Computed values

Mg6GeSb [P4/nmm, #129]; r2SCAN; formation energy: -0.24 eV/atom